| crystal | case | method | backward pull on the P atom 9.49 fs into the trajectory [eV/Å] | backward pull on the P atom 18.42 fs into the trajectory [eV/Å] | backward pull on the P atom 28.58 fs into the trajectory [eV/Å] | backward pull on the P atom 42.19 fs into the trajectory [eV/Å] | backward pull on the P atom 57.36 fs into the trajectory [eV/Å] | backward pull on the P atom 79.19 fs into the trajectory [eV/Å] |
|---|---|---|---|---|---|---|---|---|
| pristine InP(110) | recoil ejection of P from the surface, kick 25° from the outward normal at a random open azimuth to the P atom, which has 3 P-In bonds to the surface and lies 0.01 Å below the highest atom, 1.47 nm² cell at 0 K, one trajectory after a recoil of 7.278 eV | r2SCAN molecular dynamics | 1.97 | 2.73 | 2.40 | 1.63 | 1.37 | 0.98 |